Simulation summary

## Zn7S6Se (space group R3m)
r2SCAN results
hole mass (harmonic mean over directions): 0.461 m_e

## TaNbSb$_2$O$_{10}$ (space group Amm2)
PBEsol results
remark: doubtful
hole mass (harmonic mean over directions): 6.383 m_e

## LaTaN2O (space group Ima2)
optB86b-vdW results
hole mass (harmonic mean over directions): 1.546 m_e

## KLaTi$_2$O$_6$ (space group C2/m)
LMBJ results
hole mass (harmonic mean over directions): 1.918 m_e

## Y$_3$ScS$_6$ (space group Cm)
r2SCAN+D3(BJ) results
hole mass (harmonic mean over directions): 1.098 m_e
highest zone-centre vibration of the computed cell: 330.5 cm⁻¹
energy of mixing from Sc2S3 and Y2S3 in the P-3m1 structure: 14.01 meV/atom

## Sr3TiSn2O9 (space group P-3m1)
HSE06 results
hole mass (harmonic mean over directions): 1.053 m_e
shear modulus (Hill average): 104.5 GPa
Young's modulus (Hill average): 261.5 GPa
elastic constant C11: 312.5 GPa
elastic constant C12: 106.3 GPa
elastic constant C13: 108.9 GPa

## Cd$_4$Zn$_4$S$_7$Se (space group P3m1)
r2SCAN results
hole mass (harmonic mean over directions): 0.474 m_e

## Ba$_4$Tl$_3$InBi$_2$As$_2$ (space group Cm)
r2SCAN results
hole mass (harmonic mean over directions): 0.515 m_e
shear modulus (Hill average): 16.32 GPa
Young's modulus (Hill average): 41.50 GPa
highest zone-centre vibration of the computed cell: 138.2 cm⁻¹
energy of mixing from Ba4Tl3InAs4 and Ba4Tl3InBi4 in the Cm structure: 15.98 meV/atom
Poisson's ratio (Hill average): 0.271

## Ag2NbAsO6 (space group P-1)
PBEsol results
hole mass (harmonic mean over directions): 2.496 m_e
shear modulus (Hill average): 20.95 GPa
Young's modulus (Hill average): 56.54 GPa
Poisson's ratio (Hill average): 0.350
longitudinal speed of sound in a polycrystal: 4.035 km/s

## KAg$_2$YCl$_6$ (space group R$\bar{3}$)
PBEsol results
remark: doubtful
hole mass (harmonic mean over directions): 3.433 m_e

## Hg$_3$Zn$_3$Se$_3$STe$_2$ (space group Cm)
r2SCAN+D3(BJ) results
hole mass (harmonic mean over directions): 0.138 m_e
energy of mixing from Hg3Zn3Se4Te2 and Hg3Zn3S4Te2 in the Cm structure: -3.886 meV/atom

## MgSrZn2O4 (space group I-42m)
PBEsol results
hole mass (harmonic mean over directions): 1.846 m_e
shear modulus (Hill average): 35.94 GPa
Young's modulus (Hill average): 96.24 GPa
elastic constant C11: 242.7 GPa
elastic constant C12: 102.4 GPa